{"formula": "Zr₄CoAg", "sg": "I422", "xc": "MACE-MPA-0 (machine-learned potential)", "shear modulus (Hill average) [GPa]": 16.93, "Young's modulus (Hill average) [GPa]": 48.38, "elastic constant C11 [GPa]": 131.6, "elastic constant C12 [GPa]": 116.0, "elastic constant C13 [GPa]": 88.43, "elastic constant C33 [GPa]": 164.4}
{"formula": "Sn₂GeSi₂", "sg": "R3m", "case": "+1% biaxial strain in the (0001) plane", "xc": "LDA", "density of states within about 0.2 eV of the Fermi level [states/eV per atom]": 0.024, "energy relative to the unstrained cell [meV/atom]": 2.365, "mean in-plane stress, positive in tension [GPa]": 1.485}
{"formula": "Au₂PbSnS₅", "sg": "P3m1", "xc": "rev-vdW-DF2", "energy of formation [eV per atom]": -0.2}
{"formula": "gallium phosphide", "sg": "Pa-3", "xc": "PBE", "energy of formation [eV per atom]": -0.3, "experiment": "GaP (cubic, F-43m): formation enthalpy -102 kJ/mol"}
{"formula": "MgGeSn₄O₆", "sg": "P4mm", "case": "at 3 GPa", "xc": "rev-vdW-DF2", "lattice constant a [Å]": 3.820, "lattice constant c [Å]": 12.77, "density [g/cm³]": 5.951, "mean distance to the nearest neighbour [Å]": 2.136, "shortest distance from O to its first shell of neighbours [Å]": 1.967, "longest distance from O to its first shell of neighbours [Å]": 2.248}
{"formula": "Cs₂SiCl₂F₄", "sg": "I4/mmm", "case": "+0.5% biaxial strain in the (110) plane", "xc": "PBEsol", "hole mass (harmonic mean over directions) [m_e]": 2.043, "energy relative to the unstrained cell [meV/atom]": -0.091, "mean in-plane stress, positive in tension [GPa]": 0.086}
{"formula": "SiNb₂N₃", "sg": "P-3m1", "case": "-1.2% biaxial strain in the (0001) plane", "xc": "PBE", "density of states within about 0.4 eV of the Fermi level [states/eV per atom]": 0.319, "energy relative to the unstrained cell [meV/atom]": 5.950, "mean in-plane stress, positive in tension [GPa]": -8.037}
{"formula": "LiCuBr₂", "sg": "P-4m2", "case": "-1.5% biaxial strain in the (001) plane", "xc": "PBE+D3(BJ)", "static permittivity": 6}